First-principles data

DD-PBE0 predicts that CdZn₂S₂Se (space group C222, No. 21) has a computed lowest direct band-gap energy E_dir of 1.752 eV.